We ran HSE06 hybrid DFT on the magnesium cadmium selenide Mg2CdSe3 in Cc, monoclinic and found that its theoretical band gap is 2.9 eV.

We ran HSE06 hybrid DFT on Au2Al in P-62m and found that its theoretical band gap is 0.0 eV. Experiment gives Au2Al (phase not stated) a band gap of 0 eV (metallic, no gap).

We ran r2SCAN meta-GGA on intermetallic Y3Ru2Au in P4/mmm, tetragonal (+1.5% uniaxial strain along [100]) and found that its theoretical band gap is 0.0 eV.

When nickel tantalate in C2/m, monoclinic is calculated with LC-ωPBE, the theoretical band gap is 9.7 eV.

When intermetallic OsGa in Pm-3m, cubic is calculated with r2SCAN meta-GGA, the theoretical band gap is 0.0 eV.

When the scandium indium sulfide Sc3InS6 in R3, rhombohedral is calculated with evGW@r2SCAN, the theoretical band gap is 3.3 eV.

We ran MVS on the lanthanum bismuth silver sulfide LaBi4AgS8 in R3m, rhombohedral (on the lattice of LaIn4AgS8) and found that its theoretical band gap is 1.7 eV.

We ran HSE06 hybrid DFT on LiAsN2 in I-42d, tetragonal and found that its theoretical band gap is 5.1 eV.

We ran HSE06 hybrid DFT on ZnIn2O2Se2 in C2, monoclinic and found that its theoretical band gap is 0.6 eV.

We ran HSE06 hybrid DFT on Hf3Si5C8 in P3m1, trigonal and found that its theoretical band gap is 1.3 eV.

When Bi2In2S5O in P1, triclinic (-2.25% biaxial strain in the (010) plane, other dimensions held) is calculated with mTASK, the theoretical band gap is 2.2 eV.

When In3Ga3P5As in P3m1, trigonal is calculated with DFT (PBEsol), the theoretical band gap is 0.2 eV.

We ran r2SCAN meta-GGA on the yttrium molybdenum oxide Y6MoO12 in R-3, rhombohedral and found that its theoretical band gap is 2.6 eV.

We ran HISS on Ti4SnPN2 in P-6m2, hexagonal and found that its theoretical band gap is 0.0 eV.

When BaMg2As2O8 in R-3, rhombohedral (at 6 GPa) is calculated with DFT-LDA, the theoretical band gap is 3.8 eV.

We ran optB88-vdW on Cu3VSe3Te in R3m, rhombohedral and found that its theoretical band gap is 0.7 eV.